Calculations on PbBi2Ta2O9 (space group I4/mmm) with SCAN yield an E_f of -2.23 eV per atom.
With DFT-r2SCAN, we obtain for HfZrN2 (space group Pmmn) an E_f of -2.00 eV per atom.
Calculations on Zr5S8 (space group R-3m) with MACE-MPA-0 (machine-learned potential) yield an E_f of -1.59 eV per atom.
Calculations on Nb6Ti7 (space group R-3m) with SevenNet-l3i5 (machine-learned potential) yield an E_f of 0.14 eV per atom.
With DFT-r2SCAN, we obtain for Ga3Co4Fe (space group P4/mmm) (remark: doubtful: it includes the strain energy of another functional's geometry) an E_f of -0.20 eV per atom.
With DFT (LDA), we obtain for InB3N3Sb (space group Cm) (remark: doubtful: it includes the strain energy of another functional's geometry) an E_f of -0.93 eV per atom.
Calculations on Ga2ZnCuSc4 (space group R-3m) with PET-OMat-S (machine-learned potential) yield an E_f of -0.49 eV per atom.
Calculations on ZrAl2SrO6 (space group R32) with RPA@r2SCAN yield an E_f of -3.32 eV per atom.
With DFT-PBEsol, we obtain for Fe5Ge (space group P-3m1) an E_f of -0.11 eV per atom.
Calculations on W3VNb2 (space group P4/mmm) with RPA@r2SCAN yield an E_f of -0.01 eV per atom.
With DFT-HSE06, we obtain for Ir4Co4RhAl3 (space group P2/m) (remark: doubtful: it includes the strain energy of another functional's geometry) an E_f of -0.58 eV per atom.
Calculations on C8H8BrNO2 (space group P21) with MACE-MPA-0 (machine-learned potential) (remark: doubtful: it includes the strain energy of another functional's geometry) yield an E_f of -0.36 eV per atom.
Calculations on CrCuTe2 (space group R-3m) with PET-OMat-S (machine-learned potential) yield an E_f of -0.03 eV per atom.
With DFT-r2SCAN, we obtain for Co2Rh5Mn (space group I4/mmm) (remark: doubtful) an E_f of -0.08 eV per atom.
Calculations on Y2GaAl (space group P4/mmm) with MS1 yield an E_f of -0.53 eV per atom.
With DFT-PBEsol, we obtain for Ag2ZnGeS2Se2 (space group Fmm2) an E_f of -0.31 eV per atom.
Calculations on CsHAs2MoO9 (space group P21/c) with DFT-PBEsol yield an E_f of -1.57 eV per atom.
With DFT-r2SCAN, we obtain for VMo2Si2 (space group P4/mbm) an E_f of -0.35 eV per atom.
With BEEF-vdW, we obtain for MnTaSe5 (space group P21/m) (remark: not the ground state; doubtful: it includes the strain energy of another functional's geometry) an E_f of -0.52 eV per atom.
With DFT-PBEsol, we obtain for In4Ca4AsP3 (space group Pm) an E_f of -0.68 eV per atom.
With DFT-PBEsol, we obtain for B5NPSb3 (space group Cm) an E_f of 0.32 eV per atom.
Calculations on Sn4AgCo15 (space group P4/mmm) with DFT-HSE06 (remark: doubtful) yield an E_f of -0.10 eV per atom.
With r2SCAN+rVV10, we obtain for NaCaScF6 (space group P3) (remark: doubtful: it includes the strain energy of another functional's geometry) an E_f of -4.03 eV per atom.
Calculations on AlFeGe (space group Pnma) with TPSS (remark: doubtful: it includes the strain energy of another functional's geometry) yield an E_f of -0.20 eV per atom.
With DFT-r2SCAN, we obtain for SnCr7 (space group I4/mmm) (remark: doubtful) an E_f of 0.09 eV per atom.
When SnCu3 (Pmmn) is measured, the formation enthalpy is -32.8 kJ/mol (orthorhombic Cu3Ti type). Calculations on ε-SnCu3 (space group Pmmn) with BEEF-vdW yield an E_f of 0.01 eV per atom.
With r2SCAN+rVV10, we obtain for C2F6Br5SeTa (space group Cmc21) (remark: doubtful: it includes the strain energy of another functional's geometry) an E_f of -1.38 eV per atom.
With BEEF-vdW, we obtain for Be3CdHg3S7 (space group R3m) (remark: doubtful: it includes the strain energy of another functional's geometry) an E_f of -0.43 eV per atom.
Calculations on AlGa2NAs2 (space group P-3m1) with OFR2 yield an E_f of 0.07 eV per atom.
Calculations on AlGa2Ni6 (space group C2/m) with DFT-r2SCAN yield an E_f of -0.28 eV per atom.
With PET-OMAD-S+D3(BJ) (machine-learned potential), we obtain for CuAuNa2Se2 (space group C2/m) an E_f of -0.44 eV per atom.
With DFT-r2SCAN, we obtain for Fe6InSb (space group P4/mmm) an E_f of 0.11 eV per atom.